Computed values

cubic SrTiO3 [Pm-3m, no. 221], Ru_Sr
functional: DD-RSH-CAM
remark: less sure for a partly filled d or f shell
transition level above valence band (+1/0): 2.87 eV
transition level below conduction band (+1/0): 1.40 eV
transition level above valence band (0/-1): 3.65 eV
transition level below conduction band (0/-1): 0.61 eV

tetragonal PbTiO3 [P4mm, no. 99], Ru_i
functional: r2SCAN with HSE06 band edges
remark: a lower state may be missing; less sure for a partly filled d or f shell; a charge may not be stable; the host's gap is unsure
transition level above valence band (+3/+2): 0.94 eV
transition level below conduction band (+3/+2): 2.12 eV

cassiterite (SnO2), O_i, most favourable atomic arrangement for each defect charge
functional: r²SCAN
remark: one charge would lose its carrier to a band; not checked against measurements
transition level above valence band (+2/+1): -0.64 eV
pressure coefficient of the transition level's height above the valence band (+2/+1): 5 meV/GPa
pressure coefficient of the transition level's depth below the conduction band (+2/+1): 49 meV/GPa

monoclinic ZrO2, Al_i
functional: HSE
remark: a lower state may be missing; the host's gap may be too narrow; this method missed its lab check
transition level above valence band (+3/+1): 4.37 eV
transition level below conduction band (+3/+1): 0.90 eV

wurtzite GaN [P63mc], Ge on N's site, net spin 0 μB at charge +5 and 1 μB at charge +4, in a metastable form at charge +4
functional: r²SCAN
remark: it has rearranged away from the named sites; the same atoms are lower as another defect; one charge is never the lowest (negative U); an unsure charge correction; this method missed its lab check
transition level above valence band (+5/+4): 0.14 eV
transition level below conduction band (+5/+4): 2.22 eV

extra gallium atom in H-free silicon oxycarbide glass containing 9% C, mean of per-cell minimum-energy sites
functional: r²SCAN
remark: not checked against measurements; the glass is a bond-switching model
transition level above valence band (+1/0): 3.18 eV

ceria (CeO2), P_O
functional: r2SCAN with HSE06 band edges
remark: r2SCAN misplaces the host's 4f levels; the host's gap may be too narrow; this method missed its lab check
transition level above valence band (+3/-1): 2.85 eV
transition level below conduction band (+3/-1): 0.78 eV

free-standing 2H-WTe2 monolayer with an W interstitial inside the layer
functional: dielectric-dependent range-separated hybrid r2SCAN
remark: such values missed their lab check
transition level above valence band (+1/0): 0.54 eV
transition level below conduction band (+1/0): 1.37 eV
transition level relative to the vacuum level (+1/0): -4.67 eV
transition level above valence band (0/-1): 1.59 eV
transition level below conduction band (0/-1): 0.31 eV
transition level relative to the vacuum level (0/-1): -3.61 eV

an adatom of S on the Se face on free-standing monolayer MoSSe (Janus 2H)
functional: HSE
remark: such values missed their lab check
transition level above valence band (0/-1): 2.40 eV
transition level below conduction band (0/-1): -0.29 eV
transition level relative to the vacuum level (0/-1): -3.67 eV

zinc-blende SiC, Na_C
functional: HSE
remark: not converged with the cell's size; a less sure level; a charge may not be stable
transition level above valence band (+2/+1): 1.65 eV
transition level below conduction band (+2/+1): 0.58 eV

zinc-blende AlAs, Gd_Al
functional: DD-RSH-CAM
remark: a charge may not be stable; 4f levels left out
transition level above valence band (+2/0): 0.20 eV
transition level below conduction band (+2/0): 2.04 eV

monoclinic HfO2, H_i–N_i pair, spin-polarized, total moment 1 μB at charge state +1 and 0 μB at charge state 0, not the lowest-energy structure but a metastable one at charge state 0
functional: DD-r2SCAN
remark: one charge is never the lowest (negative U)
transition level above valence band (+1/0): 2.62 eV
transition level below conduction band (+1/0): 3.96 eV

O_S in free-standing monolayer 1T-ZrS2
functional: r2SCAN+rVV10
remark: such values missed their lab check
transition level above valence band (+2/0): -0.52 eV
transition level below conduction band (+2/0): 2.06 eV
transition level relative to the vacuum level (+2/0): -7.32 eV

wurtzite CdSe [P63mc], Co on Cd's site
functional: r2SCAN+rVV10 with HSE06 band edges
remark: spin-orbit coupling matters here, and is left out; less sure for a partly filled d or f shell; a charge may not be stable; this method missed its lab check
transition level above valence band (+1/0): 0.03 eV
transition level below conduction band (+1/0): 1.56 eV
experiment: CdSe (P63mc): defect level above the valence band = 0.22 eV (for Co, donor (0/+), substitutional on cation site), defect level above the valence band = 0.15 eV (for Co, single donor (0/+))

zinc-blende SiGe, Pd_Si, ordered compound, not a random alloy, M_tot(q = -1) = 1 μB, M_tot(q = -2) = 0 μB
functional: r²SCAN
remark: the spin is unsure; one charge would lose its carrier to a band; this method missed its lab check
transition level above valence band (-1/-2): 0.87 eV
transition level below conduction band (-1/-2): -0.10 eV

HfSiO4 [I41/amd], Zn on Hf's site, in its lowest form at each charge
functional: DD-r2SCAN
remark: not checked against measurements
transition level above valence band (0/-2): 1.83 eV
pressure coefficient of the transition level's height above the valence band (0/-2): 1 meV/GPa
pressure coefficient of the transition level's depth below the conduction band (0/-2): 23 meV/GPa

beta-Ga2O3 [C2/m, no. 12], Ge_Ga–H_i pair, most favourable atomic arrangement for each defect charge
functional: HSE
remark: the pair may not be bound; not checked against measurements
transition level above valence band (+2/0): 3.77 eV
pressure coefficient of the transition level's height above the valence band (+2/0): 5 meV/GPa
pressure coefficient of the transition level's depth below the conduction band (+2/0): 41 meV/GPa

Ti adsorbed on free-standing single-layer 2H-MoTe2
functional: r2SCAN+rVV10 with spin–orbit coupling
remark: the same atoms are lower as another defect; such values missed their lab check
transition level above valence band (+2/+1): -0.25 eV
transition level below conduction band (+2/+1): 1.28 eV
transition level relative to the vacuum level (+2/+1): -5.19 eV
transition level above valence band (+1/0): 0.58 eV
transition level below conduction band (+1/0): 0.46 eV
transition level relative to the vacuum level (+1/0): -4.36 eV

interstitial Li in amorphous SiOCN containing 11% H, mean of per-cell minimum-energy sites
functional: DD-PBE0 on r2SCAN geometries
remark: not checked against measurements; the glass is a bond-switching model; charge or spin leaves the guest in some cells
transition level above valence band (+1/0): 5.44 eV

a-SiO2 (1 OH : 6 Si) with a single La interstitial, mean of per-cell minimum-energy sites
functional: PBEsol on r2SCAN geometries
remark: not checked against measurements; the glass is a bond-switching model
transition level above valence band (+3/+1): 1.39 eV
transition level above valence band (+1/0): 5.14 eV

HfZrO4 [Pc, no. 7], W_Hf, atomically ordered alloy, global-minimum geometry for each charge state q
functional: HSE
remark: not checked against measurements
transition level above valence band (+2/+1): 3.07 eV
pressure coefficient of the transition level's height above the valence band (+2/+1): -5 meV/GPa
pressure coefficient of the transition level's depth below the conduction band (+2/+1): 16 meV/GPa

a vacancy of B beside a vacancy of N in free-standing monolayer h-BN
functional: r2SCAN+rVV10 with spin–orbit coupling
remark: an unsure charge correction; such values missed their lab check
transition level above valence band (-1/-2): 5.85 eV
transition level relative to the vacuum level (-1/-2): -0.19 eV

free-standing SnO monolayer with S at the O site
functional: HSE
remark: the defect holds the carrier little better than the perfect sheet does; a charge is only barely stable; such values missed their lab check
transition level above valence band (+1/0): 0.11 eV
transition level below conduction band (+1/0): 3.88 eV
transition level relative to the vacuum level (+1/0): -5.99 eV

an extra Ga atom in amorphous SiOₓ with x = 1.5, mean over cells' lowest sites
functional: DD-PBE0 on r2SCAN geometries
remark: not checked against measurements; the glass is a bond-switching model
transition level above valence band (+1/0): 3.54 eV

diamond-cubic Ge, Ir_Ge
functional: DD-RSH-CAM
remark: an unsure finite-size correction; spin-orbit coupling matters here, and is left out; less sure for a partly filled d or f shell; this method missed its lab check
transition level above valence band (0/-1): 0.35 eV
transition level below conduction band (0/-1): 0.36 eV

single Cl adatom on a freestanding 1T-ZrSe2 monolayer
functional: rev-vdW-DF2
remark: such values missed their lab check
transition level above valence band (+1/-1): -0.05 eV
transition level below conduction band (+1/-1): 0.50 eV
transition level relative to the vacuum level (+1/-1): -5.81 eV

substitutional Os on the W site in freestanding 2H-WSe2 monolayer
functional: r2SCAN+rVV10
remark: such values missed their lab check
transition level above valence band (0/-1): 1.75 eV
transition level below conduction band (0/-1): -0.05 eV
transition level relative to the vacuum level (0/-1): -3.60 eV

free-standing InSe monolayer with Si at the Se site
functional: rev-vdW-DF2
remark: such values missed their lab check
transition level above valence band (+2/+1): -0.39 eV
transition level below conduction band (+2/+1): 1.85 eV
transition level relative to the vacuum level (+2/+1): -6.55 eV
transition level above valence band (+1/0): 0.04 eV
transition level below conduction band (+1/0): 1.42 eV
transition level relative to the vacuum level (+1/0): -6.12 eV

an extra In atom in organosilicate glass (SiCOH) with one methyl group to three Si, mean over cells' lowest sites
functional: r²SCAN
remark: not checked against measurements; the glass is a bond-switching model; inside a band
transition level above valence band (+2/+1): -0.32 eV

B-Ta2O5 [C2/c, no. 15], Ti_i
functional: DD-RSH-CAM
remark: a lower state may be missing; less sure for a partly filled d or f shell; a charge may not be stable; this method missed its lab check
transition level above valence band (+3/+2): 4.83 eV
transition level below conduction band (+3/+2): 0.83 eV
transition level above valence band (+2/+1): 4.97 eV
transition level below conduction band (+2/+1): 0.68 eV
transition level above valence band (+1/0): 5.12 eV
transition level below conduction band (+1/0): 0.54 eV

N on O's site in amorphous In-Ga-Zn oxide (In:Ga:Zn = 2:3:1), at an O site originally bonded to Ga at 1.81 Å, Ga at 1.87 Å, In at 2.25 Å
functional: r²SCAN
remark: a learned potential made the glass; not checked against measurements, and a related check on crystals missed; one site in one model
transition level above valence band (+1/-1): 0.47 eV

an extra Ru atom in amorphous La2O3, mean over cells' lowest sites
functional: PBEsol on r2SCAN geometries
remark: not checked against measurements; a learned potential made the glass; this method may prefer other sites
transition level above valence band (+4/+3): 0.72 eV
transition level above valence band (+3/+2): 1.52 eV
transition level above valence band (+2/+1): 2.00 eV
transition level above valence band (+1/0): 2.32 eV